## bare (001) surface of C54-TiSi<sub>2</sub>, surface Ti atom (bonded to 8 Si, and to 5 C of the adsorbate; 0.5 Å above the adsorbate-free surface's top heavy atom) beside reacted Pt(MeCp)Me3 (split into C3H9Pt (on Si and Ti) and C6H7 (on Ti)), at a coverage of 0.64/nm²
r2SCAN+rVV10 results
remark: the thin slab distorts; the surface is metastable, as it has a lower form; other products may be lower
shortest Ti–Si bond length: 2.72 Å
longest Ti-Si bond distance: 2.96 Å
shortest Ti–C bond length to the adsorbate: 2.40 Å
longest Ti–C bond length to the adsorbate: 2.51 Å